rhombohedral NbZr₃Se₈ (#166) was studied in DFT (LDA), where its near-Fermi-level density of states (DOS, window half-width ≈ 0.4 eV) equals 0.358 states/eV per atom.

A Hf dopant on a Sc site in orthorhombic Al₂Cu₄TiSc (#70) (1 in 4) was studied in vdW-DF3-opt2, where its near-Fermi-level density of states (DOS, window half-width ≈ 0.4 eV) equals 0.344 states/eV per atom.

A Si dopant on an Al site in orthorhombic ordered CaGa₀.₅Al₀.₅ (#63) (1 in 8) was studied in DFT-r2SCAN, where its near-Fermi-level density of states (DOS, window half-width ≈ 0.4 eV) equals 0.567 states/eV per atom.

Within HSE12s, a neutral Rh monovacancy (5-fold site) in tetragonal GaRh₃La₂Si₄ (#115) (30-atom cell) is found to have a near-Fermi-level density of states (DOS, window half-width ≈ 0.4 eV) of 0.382 states/eV per atom.

Within DFT-r2SCAN, a Mg dopant on an Ag site (next to 12 Ag) in cubic Ag₇Au (#225) (1 in 28) is found to have a near-Fermi-level density of states (DOS, window half-width ≈ 0.4 eV) of 0.265 states/eV per atom.

tetragonal Sn₃FeCa (#107) was studied in AM05, where its near-Fermi-level density of states (DOS, window half-width ≈ 0.4 eV) equals 0.711 states/eV per atom, its spin polarization ratio near the Fermi energy equals -37.19 % and its maximum site-projected spin moment equals 1.442 μB.

Within DFT-r2SCAN, a neutral Cu vacancy in CaMg6Cu6 (P6/mmm) (39-atom cell) is found to have a near-Fermi-level density of states (DOS, window half-width ≈ 0.4 eV) of 0.390 states/eV per atom.

Within DFT-PBEsol, a Cu dopant on a Ni site in orthorhombic BiNiTe (#31) (1 in 8) is found to have a near-Fermi-level density of states (DOS, window half-width ≈ 0.4 eV) of 0.499 states/eV per atom.

The neutral H interstitial in trigonal RhBa₂ (#164) (27-atom cell) was studied in SCAN+rVV10, where its near-Fermi-level density of states (DOS, window half-width ≈ 0.4 eV) equals 0.593 states/eV per atom.

A neutral Se vacancy in Sc4Sb3Se (Pmm2) (32-atom cell) was studied in HISS, where its near-Fermi-level density of states (DOS, window half-width ≈ 0.4 eV) equals 0.322 states/eV per atom.

Within DFT-HSE06, rhombohedral Ni₆V₇ (#166) is found to have a near-Fermi-level density of states (DOS, window half-width ≈ 0.4 eV) of 0.809 states/eV per atom.

hexagonal ordered ScAs₀.₅Sb₀.₅ (#194) was studied in DFT-HSE06 (remark: doubtful), where its near-Fermi-level density of states (DOS, window half-width ≈ 0.4 eV) equals 0.132 states/eV per atom.

cubic Y₄O (#221) was studied in r2SCAN+D3(BJ), where its near-Fermi-level density of states (DOS, window half-width ≈ 0.4 eV) equals 1.156 states/eV per atom.

The neutral N interstitial in tetragonal In₂Pd₉Y (#123) (24-atom cell) was studied in DFT-HSE06, where its near-Fermi-level density of states (DOS, window half-width ≈ 0.4 eV) equals 0.259 states/eV per atom.

Within r2SCAN+D3(BJ), a Zr dopant on a Sc site in monoclinic Sc₂LaMg₉ (#12) (1 in 6) is found to have a near-Fermi-level density of states (DOS, window half-width ≈ 0.4 eV) of 0.836 states/eV per atom.

A neutral Ge vacancy (site 2 of 7) in SnGe13 (Imm2) (28-atom cell) was studied in DFT-HSE06, where its near-Fermi-level density of states (DOS, window half-width ≈ 0.4 eV) equals 0.116 states/eV per atom.

Within DFT-r2SCAN, a neutral H interstitial in NbTi5O12 (C2/m) (36-atom cell) is found to have a near-Fermi-level density of states (DOS, window half-width ≈ 0.4 eV) of 0.496 states/eV per atom.

Within DFT-HSE06, a B dopant on a Si site (next to 3 Ge and 1 Si) in monoclinic Sn₃Ge₅Si₄ (#6) (25% B) is found to have a near-Fermi-level density of states (DOS, window half-width ≈ 0.4 eV) of 0.155 states/eV per atom.

orthorhombic AgCo₃Ir₂ (#25) was studied in DFT-PBEsol, where its near-Fermi-level density of states (DOS, window half-width ≈ 0.4 eV) equals 1.230 states/eV per atom, its spin polarization ratio near the Fermi energy equals -35.60 % and its maximum site-projected spin moment equals 1.703 μB.

A Cd dopant on a Sn site in hexagonal Sn₂In₃CoCa₃ (#189) (1 in 6) was studied in r2SCAN+SOC, where its near-Fermi-level density of states (DOS, window half-width ≈ 0.4 eV) equals 0.548 states/eV per atom.

Zr5S8 (C2/m) was studied in DFT-r2SCAN, where its near-Fermi-level density of states (DOS, window half-width ≈ 0.4 eV) equals 0.400 states/eV per atom.

Within rev-vdW-DF2, a Si dopant on a Ge site (site 1 of 3) in monoclinic Nb₃Ti₃Ge₄ (#5) (1 in 12) is found to have a near-Fermi-level density of states (DOS, window half-width ≈ 0.4 eV) of 0.468 states/eV per atom.

A neutral As vacancy (site 3 of 3) in In4Ga2As3Sb3 (Pm) (24-atom cell) was studied in HSE12s, where its near-Fermi-level density of states (DOS, window half-width ≈ 0.4 eV) equals 0.125 states/eV per atom.

Mn substituting for Ti in D022 TiAl3 (I4/mmm) (1 in 9) was studied in DFT-r2SCAN, where its near-Fermi-level density of states (DOS, window half-width ≈ 0.4 eV) equals 0.420 states/eV per atom, its spin polarization ratio near the Fermi energy equals 0.86 % and its maximum site-projected spin moment equals 2.918 μB.

A neutral Ge monovacancy (site 3 of 3) in monoclinic ordered Sn₀.₄Ge₀.₆ (#12) (30-atom cell) was studied in DFT-r2SCAN, where its near-Fermi-level density of states (DOS, window half-width ≈ 0.4 eV) equals 0.205 states/eV per atom.

Within HSE12s, a Zr dopant on a Ti site (site 2 of 3) in rhombohedral VTi₇C₄ (#160) (7.14% Zr) is found to have a near-Fermi-level density of states (DOS, window half-width ≈ 0.4 eV) of 0.417 states/eV per atom.

La5Ta2O12 (C2/m) was studied in DFT-PBEsol, where its near-Fermi-level density of states (DOS, window half-width ≈ 0.4 eV) equals 0.090 states/eV per atom.

Within EV93, a Eu dopant on a Sr site in orthorhombic Sn₃ZnAg₄Sr₂ (#21) (1 in 6) is found to have a near-Fermi-level density of states (DOS, window half-width ≈ 0.4 eV) of 0.618 states/eV per atom, a spin polarization ratio near the Fermi energy of 29.06 %, a total magnetization of the cell of 7.469 μB and a maximum site-projected spin moment of 6.570 μB.

Within DFT-HSE06, a Zr dopant on an Y site in hexagonal ScYB₄ (#191) (1 in 9) is found to have a near-Fermi-level density of states (DOS, window half-width ≈ 0.4 eV) of 0.233 states/eV per atom.

Within MS0, Al substituting for Ni (14-fold site) in Ni2Ge (P63/mmc) (25% Al) is found to have a near-Fermi-level density of states (DOS, window half-width ≈ 0.4 eV) of 0.329 states/eV per atom.

Within r2SCAN+SOC, a Cl dopant on a C site (next to 4 Hf, 1 Nb and 1 Ta) in tetragonal ordered HfTa₀.₅Nb₀.₅C₂ (#139) (1 in 16) is found to have a near-Fermi-level density of states (DOS, window half-width ≈ 0.4 eV) of 0.266 states/eV per atom.

TaVPd6 (P4/mmm) was studied in DFT-r2SCAN, where its near-Fermi-level density of states (DOS, window half-width ≈ 0.4 eV) equals 0.419 states/eV per atom and its maximum site-projected spin moment equals 2.228 μB.